tetragonal La4Cu4O4Se3S [P4mm, tetragonal] by r2SCAN with spin–orbit coupling -> valence spin splitting 0.00 meV, conduction spin splitting 0.00 meV
triclinic C11H12N4O8Zn2 [P-1, triclinic] by r2SCAN with spin–orbit coupling -> valence spin splitting 0.00 meV, valence spin splitting coefficient α 0.00 eV Å, conduction spin splitting 0.00 meV, conduction spin splitting coefficient α 0.00 eV Å
trigonal Cs3Sr2CaCl9 [P-3m1, trigonal] by r2SCAN with spin–orbit coupling -> valence spin splitting 0.00 meV, valence spin splitting coefficient α 0.00 eV Å, conduction spin splitting 0.00 meV, conduction spin splitting coefficient α 0.00 eV Å
monoclinic Ba2Mg2As2O [C2/m, monoclinic] by r2SCAN with spin–orbit coupling -> valence spin splitting 0.00 meV, valence spin splitting coefficient α 0.00 eV Å, conduction spin splitting 0.00 meV, conduction spin splitting coefficient α 0.00 eV Å
Cs3KTl2Br6 [C2/m] by r2SCAN with spin–orbit coupling -> valence spin splitting 0.00 meV, valence spin splitting coefficient α 0.00 eV Å, conduction spin splitting 0.00 meV, conduction spin splitting coefficient α 0.00 eV Å
monoclinic lead titanium oxide (PbTiO3) [Cc, monoclinic] by r2SCAN with spin–orbit coupling -> valence spin splitting 16 meV, conduction spin splitting 13 meV, conduction spin splitting coefficient α 0.16 eV Å
monoclinic KHgAuS2 [P2/c, monoclinic] by r2SCAN with spin–orbit coupling -> valence spin splitting 0.00 meV, valence spin splitting coefficient α 0.00 eV Å, conduction spin splitting 0.00 meV, conduction spin splitting coefficient α 0.00 eV Å
orthorhombic Cu5ScS4 [Immm, orthorhombic] by r2SCAN with spin–orbit coupling -> valence spin splitting 0.00 meV, valence spin splitting coefficient α 0.00 eV Å, conduction spin splitting 0.00 meV, conduction spin splitting coefficient α 0.00 eV Å
triclinic C20H26N4NiO8 [P-1, triclinic] by r2SCAN with spin–orbit coupling -> valence spin splitting 0.00 meV, valence spin splitting coefficient α 0.00 eV Å, conduction spin splitting 0.00 meV, conduction spin splitting coefficient α 0.00 eV Å
OsO4 [C2/c] by r2SCAN with spin–orbit coupling -> valence spin splitting 0.00 meV, valence spin splitting coefficient α 0.00 eV Å, conduction spin splitting 0.00 meV, conduction spin splitting coefficient α 0.00 eV Å
monoclinic K2LiBO3 [C2, monoclinic] by r2SCAN with spin–orbit coupling -> valence spin splitting 1 meV, conduction spin splitting 0.00 meV
Cs3Ca2PaS6 [C2/m] by r2SCAN with spin–orbit coupling -> valence spin splitting 0.00 meV, valence spin splitting coefficient α 0.00 eV Å, conduction spin splitting 0.00 meV, conduction spin splitting coefficient α 0.00 eV Å
triclinic C15H13N3O2 [P-1, triclinic] by r2SCAN with spin–orbit coupling -> valence spin splitting 0.00 meV, valence spin splitting coefficient α 0.00 eV Å, conduction spin splitting 0.00 meV, conduction spin splitting coefficient α 0.00 eV Å
monoclinic RbLaCdO3 [P2_1/m, monoclinic] by r2SCAN with spin–orbit coupling -> valence spin splitting 0.00 meV, valence spin splitting coefficient α 0.00 eV Å, conduction spin splitting 0.00 meV, conduction spin splitting coefficient α 0.00 eV Å
tetragonal Cs2HgBr2F2 [I4/mmm, tetragonal] by r2SCAN with spin–orbit coupling -> valence spin splitting 0.00 meV, valence spin splitting coefficient α 0.00 eV Å, conduction spin splitting 0.00 meV, conduction spin splitting coefficient α 0.00 eV Å
triclinic C22H24N4O4Zn [P-1, triclinic] by r2SCAN with spin–orbit coupling -> valence spin splitting 0.00 meV, valence spin splitting coefficient α 0.00 eV Å, conduction spin splitting 0.00 meV, conduction spin splitting coefficient α 0.00 eV Å
triclinic BaZnSn2F8 [P-1, triclinic] by r2SCAN with spin–orbit coupling -> valence spin splitting 0.00 meV, valence spin splitting coefficient α 0.00 eV Å, conduction spin splitting 0.00 meV, conduction spin splitting coefficient α 0.00 eV Å
monoclinic barium yttrium tantalate (Ba2YTaO6) [C2/m, monoclinic] by r2SCAN with spin–orbit coupling -> valence spin splitting 0.00 meV, valence spin splitting coefficient α 0.00 eV Å, conduction split off energy 0.24 eV, conduction spin splitting 0.00 meV, conduction spin splitting coefficient α 0.00 eV Å
monoclinic Na7BiO6 [C2/m, monoclinic] by r2SCAN with spin–orbit coupling -> valence spin splitting 0.00 meV, valence spin splitting coefficient α 0.00 eV Å, conduction spin splitting 0.00 meV, conduction spin splitting coefficient α 0.00 eV Å
rhombohedral Mg2AsI [R-3m, rhombohedral] by r2SCAN with spin–orbit coupling -> valence spin splitting 0.00 meV, valence spin splitting coefficient α 0.00 eV Å, conduction spin splitting 0.00 meV, conduction spin splitting coefficient α 0.00 eV Å
C13H14Cl2N2O2RuS [P-1] by r2SCAN with spin–orbit coupling -> valence spin splitting 0.00 meV, valence spin splitting coefficient α 0.00 eV Å, conduction spin splitting 0.00 meV, conduction spin splitting coefficient α 0.00 eV Å
orthorhombic Na2MgCl4 [Pbam, orthorhombic] by r2SCAN with spin–orbit coupling -> valence spin splitting 0.00 meV, valence spin splitting coefficient α 0.00 eV Å, conduction spin splitting 0.00 meV, conduction spin splitting coefficient α 0.00 eV Å
orthorhombic CaLaO(BO3) [Pnma, orthorhombic] by r2SCAN with spin–orbit coupling -> valence spin splitting 0.00 meV, valence spin splitting coefficient α 0.00 eV Å, conduction spin splitting 0.00 meV, conduction spin splitting coefficient α 0.00 eV Å
tetragonal ZrSb4O12 [I4/mmm, tetragonal] by r2SCAN with spin–orbit coupling -> valence spin splitting 0.00 meV, valence spin splitting coefficient α 0.00 eV Å, conduction spin splitting 0.00 meV, conduction spin splitting coefficient α 0.00 eV Å